Computed values

Formula  Space group  Case  Functional  Remark  Result
2H-WSe2  P63/mmc  O on Se's site next to Ta on W's site, 2H polytype, at the measured lattice, charge -1, atom: W with 1 O at 2.07 Å and 5 Se at 2.52 to 2.54 Å, 2.1 Å from the defect  PBEsol ΔSCF on r2SCAN geometries  such values missed their lab check, which had only other elements  binding-energy shift of the W 4f photoemission peak from its position in the defect-free material -0.17 eV
orthorhombic Hf0.5Zr0.5O2 between W(001) electrodes with 6.0 more O per nm²  -  W atom (bonded to 2 O at 2.08 to 2.09 Å and 7 W at 2.66 to 3.47 Å; 2.8 Å from the defect's centre; in the electrode's outer plane that the polarization points towards) at F on O's site (2.4 Å into the orthorhombic Hf0.5Zr0.5O2 from the electrode's outer plane that the polarization points towards) in a stack  LAK ΔSCF on r2SCAN geometries  atoms' shifts narrowly missed their lab check; one small model of the interface; the stack has a lower, rebuilt form  ΔE_B(W 4f) relative to the same atom in the defect-free system -0.12 eV